First-principles data

Within optB88-vdW, YSc₂Pd₃ (P4/mmm) is found to have a density of states within about 0.2 eV of the Fermi energy of 0.677 states/eV per atom.
Within r2SCAN, the (100) surface plane of ScZr₂Co (Pnma) (t_film = 15.4 Å) is found to have a density of states within about 0.2 eV of the Fermi energy of 1.162 states/eV per atom.
The (112̄0) surface plane of Ti₄SiC₂Sb (P6̄m2) (t_film = 7.8 Å) was studied in r2SCAN, where its density of states within about 0.2 eV of the Fermi energy equals 0.459 states/eV per atom.
Within r2SCAN, the (110) surface of Fe2CoPt3 (P2/m) (9.2 Å film) is found to have a density of states within about 0.2 eV of the Fermi energy of 0.606 states/eV per atom, a spin polarization P close to the Fermi level of -55.76 % and a maximum local spin moment of 3.448 μB.
Within GAM, the (100) surface plane of U₂Pd₂Sn (P4/mbm) (t_film = 3.7 Å) is found to have a density of states within about 0.2 eV of the Fermi energy of 1.975 states/eV per atom, a spin polarization P close to the Fermi level of 69.20 % and a maximum local spin moment of 2.935 μB.
A (110) film of TiRu₂Ni₃Al₄ (t ≈ 8 Å, outermost Al atoms replaced with Ag) was studied in r2SCAN, where its density of states within about 0.2 eV of the Fermi energy equals 0.630 states/eV per atom.
The (101̄0) surface plane of ZrNi₂Sn (P6₃/mmc) (t_film = 11.0 Å) was studied in r2SCAN+rVV10, where its density of states within about 0.2 eV of the Fermi energy equals 0.747 states/eV per atom.
The (100) surface plane of BaMgAu₂Zn (I4̄m2) (t_film = 4.3 Å) was studied in HSE06, where its density of states within about 0.2 eV of the Fermi energy equals 0.352 states/eV per atom.
Within N12, the (110) surface plane of full-Heusler TiNi₂Sn (t_film = 8.5 Å) (remark: doubtful) is found to have a density of states within about 0.2 eV of the Fermi energy of 0.922 states/eV per atom.
Within r2SCAN, a (010) film of Rh₃CuZn₂ (~13 Å thick ({110} of the parent cubic lattice), outermost Cu replaced by Ag) is found to have a density of states within about 0.2 eV of the Fermi energy of 1.109 states/eV per atom.
The (001) surface plane of Hf₄TaN₄ (I4/m) (t_film = 9.1 Å) was studied in r2SCAN+SOC, where its density of states within about 0.2 eV of the Fermi energy equals 0.285 states/eV per atom.
Within HSEsol, the (11-20) surface of CaAu2Al (R-3m) (6.7 Å film) (remark: doubtful) is found to have a density of states within about 0.2 eV of the Fermi energy of 0.329 states/eV per atom.
Within optPBE-vdW, the (001) surface plane of VCr₃ (Cmcm) (t_film = 8.1 Å) is found to have a density of states within about 0.2 eV of the Fermi energy of 0.985 states/eV per atom.
The (001) surface plane of PtSbAs (P2₁/c) (t_film = 12.5 Å) was studied in LDA, where its density of states within about 0.2 eV of the Fermi energy equals 0.295 states/eV per atom.
Within r2SCAN, the (100) surface plane of PdCo₂Ge₂ (P4/mbm) (t_film = 6.8 Å) is found to have a density of states within about 0.2 eV of the Fermi energy of 0.662 states/eV per atom, a spin polarization P close to the Fermi level of -31.32 % and a maximum local spin moment of 1.764 μB.
Within v2-sregTM, the (001) surface of GaAl2PAs2 (Immm) (11.3 Å film) is found to have a density of states within about 0.2 eV of the Fermi energy of 0.257 states/eV per atom.
Within r2SCAN, the (100) surface plane of ScAlGe (P4/nmm) (t_film = 15.4 Å) is found to have a density of states within about 0.2 eV of the Fermi energy of 0.520 states/eV per atom.
A (001) film of RhPtPd₄ (thickness: approx. 13 Å, indexing: ordered cell, substitution: Ag for outermost Pd) was studied in r2SCAN, where its density of states within about 0.2 eV of the Fermi energy equals 1.079 states/eV per atom, its spin polarization P close to the Fermi level equals -52.85 % and its maximum local spin moment equals 1.456 μB.
Within LDA, a sheet of In2Sb2Se3Te3 (P1) (2 layers) is found to have a density of states within about 0.2 eV of the Fermi energy of 0.298 states/eV per atom.
Within SOGGA, a (001) film of ScZr₂Fe (ca. 8 Å thick, in the ordered crystal's own setting) is found to have a density of states within about 0.2 eV of the Fermi energy of 1.407 states/eV per atom.
The (110) surface plane of SnTe₃ (P4/mmm) (t_film = 12.6 Å) was studied in r2SCAN (remark: doubtful), where its density of states within about 0.2 eV of the Fermi energy equals 0.409 states/eV per atom.
The (112̄0) surface plane of Ta₂VC₂ (R3̄m) (t_film = 6.1 Å) was studied in r2SCAN, where its density of states within about 0.2 eV of the Fermi energy equals 0.696 states/eV per atom.
Within HISS, Pd₄Cu₃Ga₂ (P3̄m1) is found to have a density of states within about 0.2 eV of the Fermi energy of 0.158 states/eV per atom.
The (110) surface plane of Ba₈ZnGa₂ (C2/m) (t_film = 5.5 Å) was studied in HSE06, where its density of states within about 0.2 eV of the Fermi energy equals 0.779 states/eV per atom.
Within r2SCAN+SOC, the (001) surface plane of AgCuSb (P4/nmm) (t_film = 12.6 Å) (remark: doubtful) is found to have a density of states within about 0.2 eV of the Fermi energy of 0.446 states/eV per atom.
The (100) surface of Mg2Ru2Sn (P4/mbm) (13.2 Å film) was studied in SG4, where its density of states within about 0.2 eV of the Fermi energy equals 0.954 states/eV per atom.
The (110) surface plane of Y₃Zn₂Ga (P4/mmm) (t_film = 5.0 Å) was studied in HSE06, where its density of states within about 0.2 eV of the Fermi energy equals 0.919 states/eV per atom.
The (10-10) surface of MgSc4PtCu2 (R-3m) (6.7 Å film) was studied in BEEF-vdW, where its density of states within about 0.2 eV of the Fermi energy equals 0.971 states/eV per atom.
Within r2SCAN, the (010) surface plane of Pt₆Ni₅P (Immm) (t_film = 10.4 Å) is found to have a density of states within about 0.2 eV of the Fermi energy of 0.830 states/eV per atom, a spin polarization P close to the Fermi level of -49.61 % and a maximum local spin moment of 1.163 μB.
The (0001) surface plane of Pt₄B (R3̄m) (t_film = 5.3 Å) was studied in vdW-DF3-opt2 (remark: doubtful), where its density of states within about 0.2 eV of the Fermi energy equals 0.873 states/eV per atom.
Within PBEsol, a (11-20) film of Ni2CuIn2 (about 8 Å thick (on the ordered crystal's own axes), with Al for the outermost In) (remark: doubtful) is found to have a density of states within about 0.2 eV of the Fermi energy of 0.597 states/eV per atom.
The (001) surface plane of MgYPd (Pnma) (t_film = 12.8 Å) was studied in HSE06, where its density of states within about 0.2 eV of the Fermi energy equals 0.631 states/eV per atom.